DFT results

compound & space group & case & theory & remark & result \\
\hline
ordered InAs$_{0.25}$P$_{0.75}$ & P$\bar{4}$3m & iodine substituting for phosphorus (I$_\text{P}$), an ordered alloy & r²SCAN+rVV10 with HSE06 band edges & a further charge may be stable & highest stable defect charge state 2 e; minimum stable charge state 0.00 e \\
tetragonal strontium titanium oxide & - & cobalt substituting for titanium (Co$_\text{Ti}$), charge 0, spin 1/2, about C1 symmetry, nucleus: O with 1 Co at 1.83 Å, 1 Ti at 2.13 Å and 4 Sr at 2.63 to 2.79 Å, 1.83 Å from the atom with the most spin & PBEsol on HSE06 geometries & some of the distortion may be the host's own & Fermi contact hyperfine coupling a$_{iso}$ of ¹⁷O -4.38 MHz; uniaxial hyperfine constant b of the oxygen-17 nucleus (A∥ = a + 2b) -17.4 MHz; ¹⁷O C$_{Q}$ -6.63 MHz; site spin magnetisation (Voronoi-cell integration) 0.099 electrons \\
solid Ag3(C5BrF6N2)3 (C5BrF6N2 has SMILES FC(F)(F)c1n[n-]c(C(F)(F)F)c1Br) & - & molecular crystal, space group Pbca, 8 formula units per primitive cell & rev-vdW-DF2 & - & density 3.002 g/cm3; shortest of the three unit-cell edge lengths 14.120 Å; intermediate lattice parameter 15.339 Å; largest lattice constant 23.898 Å \\
Mo$_{3}$Si (trimolybdenum silicide) & Pm$\bar{3}$n & free-standing 0.96 nm diameter [100] nanowire, 24 atoms per repeat, as Mo18Si6 & r2SCAN & - & broken-bond fraction of the ideal bulk-truncated structure (bulk bonds ≤ 3.28 Å) 29 %; fraction of atoms with CN < CN_bulk in the ideal bulk-truncated structure 79 % \\
KTaO3 & Pm-3m & cubic perovskite structure, in tension along [111], other stresses relaxed & r2SCAN & run without spin, though a magnetic state lies lower at the highest stress; past the first instability in r2SCAN & d$_{min}$(K–O) at peak stress (neighbor pairs of the unstrained lattice) 2.63 Å; longest K-O distance at maximum stress among pairs that are neighbours in the undeformed lattice 3.78 Å; d$_{min}$(Ta–O) at peak stress (neighbor pairs of the unstrained lattice) 2.3 Å; longest Ta-O distance at maximum stress among pairs that are neighbours in the undeformed lattice 2.30 Å \\
a-Si$_{2}$N$_{2}$O slab carrying 1.7 NH$_{2}$, 3.4 OH and 3.4 NH per nm² of surface & - & etch step (*NH)(*O)SiF2 + HCl(g) → (*O)SiClF2···*NH2 (HCl adding across the Si-N back bond; once the site has reacted with 1 HF), at the Si that starts bonded to F at 1.58, F at 1.60, O at 1.62 and N at 1.68 Å, 1.18 nm² cell & RPBE//r²SCAN+rVV10 & not checked against measurements; a proton is already shared or passed in the adsorbed state; one patch of a glass that a learned potential made; one site of one small amorphous model; the surface is metastable, as it has a lower form & energy of adsorption before reaction (negative = favourable) -0.41 eV \\
interstitial H at the tetragonal MoSi$_{2}$(110)/Ti(0001) coincidence interface & - & one solute atom per 0.71 nm², matched at 4:9 surface cells, rotated by 0.1°, Ti strained by 2.8% and 2.5% & r2SCAN & this method missed its lab check; an idealized interface, with no sites tried inside the Ti; the conductor would break within itself first & Rice-Wang change in work of separation per solute atom, solute on the Ti fracture surface (negative if embrittling) -0.44 eV; change in work of separation per unit area (solute on the Ti fracture surface) -0.10 J/m^2 \\
amorphous-phase Ga$_{2}$O$_{3}$ & - & O atom (bonded to 3 Ga; 3.68 Å from the defect) at interstitial H (charge -1; as a hydroxyl; nearest metals Ga at 2.4 Å, Ga at 2.4 Å, Ga at 2.5 Å, Ga at 3.0 Å and Ga at 3.2 Å) & r2SCAN & not checked against measurements; a learned potential made the glass; metals trap two of the electrons; without the cell's charged background, about 0.2 eV higher per unit of positive charge; with the core hole its sign may differ & initial-state ΔBE(O 1s) vs. the O mean in the defect-free film -0.53 eV; initial-state oxygen 1s core-electron binding energy minus that of the same atom without the defect 0.08 eV \\
cation-anion co-doped m-Hf$_{0.5}$Zr$_{0.5}$O$_{2}$ (P21/c), Y on 12.5% of cation sites, F on 6.25% of anion sites & - & stress-free, one quasi-random Hf14Zr14Y4O60F4 cell & LDA & not checked against measurements & ⟨ε$_{∞}$⟩ 4.87 \\
SiCl4 adsorbed on Co/Si-terminated CoSi(100) precovered with 6.8 Cl per nm² & - & 1.17 nm² cell & RPBE//rev-vdW-DF2 & the same calculation in rev-vdW-DF2 missed its lab check on clean surfaces; it binds differently on the clean surface & coverage-induced change in adsorption energy from the clean surface (positive if weaker) 0.02 eV \\
pristine W(110) & - & surface W atom (bonded to 10 W, and to Al of the adsorbate; level with the adsorbate-free surface's top heavy atom) beside intact adsorbed AlMe2Cl, coverage 0.88 per nm² & r²SCAN+rVV10 & at best metastable, as a reacted form is lower & shortest W–W bond 2.68 Å; longest W–W bond 3.17 Å; W(surface)-Al(adsorbate) bond distance 2.74 Å \\
OH-terminated Si(111) (one OH per top-layer Si) & - & etch step (*Si)3Si(OH) + HF(g) + H2O(g) → (*Si)2SiF(OH) + *SiH + H2O(g) (HF breaking the Si-Si back bond, with H2O as the proton's relay), 1.15 nm² cell & transition-state theory on HSE06-D3(BJ)//r²SCAN+rVV10 with a ωB97M-V cluster correction & r2SCAN+rVV10 missed its lab check on barriers; a higher saddle may lie on the way & log base 10 of the per-second reaction rate constant of the adsorbed species at 25 °C -21.1; log base 10 of the per-second reaction rate constant of the adsorbed species at 250 °C -6.5; log base 10 of the per-second reaction rate constant of the adsorbed species at 600 °C 1.3 \\